Simulation summary

CoNiSi$_4$ (space group R-3m), under biaxial strain of +1% in the (10-10) plane / DFT (PBE) / electronic DOS in a window of about ±0.4 eV centered on the Fermi energy 0.228 states/eV per atom / energy relative to the unstrained structure 2.244 meV/atom / mean biaxial stress (tension positive) 2.763 GPa
Si$_8$TaTi$_3$ (space group C222) / optB86b-vdW / electronic DOS in a window of about ±0.4 eV centered on the Fermi energy 0.288 states/eV per atom
CrMo$_3$N$_4$ (space group C2/m), under an applied pressure of 10 GPa / DFT (LDA) / electronic DOS in a window of about ±0.4 eV centered on the Fermi energy 0.540 states/eV per atom / maximum site-projected spin moment 0.595 Bohr magnetons
InLiO (space group C2/m) / DFT (PBE) / electronic DOS in a window of about ±0.4 eV centered on the Fermi energy 0.173 states/eV per atom
covellite CuS (space group P6$_3$/mmc), +3.6% strain along [0001], no Poisson relaxation / DFT (PBE) / electronic DOS in a window of about ±0.4 eV centered on the Fermi energy 0.322 states/eV per atom / energy relative to the unstrained structure 9.564 meV/atom / uniaxial stress (tension positive) 4.880 GPa
HfN$_3$VZr (space group P3m1) / PBE+D3(BJ)-ATM+SOC (remark: doubtful) / electronic DOS in a window of about ±0.4 eV centered on the Fermi energy 0.512 states/eV per atom
GeNi$_4$S$_8$ (space group F-43m) / PW91 / electronic DOS in a window of about ±0.4 eV centered on the Fermi energy 0.646 states/eV per atom
AsPd$_2$ (space group Cmc2$_1$), under biaxial strain of -1.5% in the (001) plane / DFT (r2SCAN) / electronic DOS in a window of about ±0.4 eV centered on the Fermi energy 0.351 states/eV per atom / energy relative to the unstrained structure 2.882 meV/atom / mean biaxial stress (tension positive) -1.904 GPa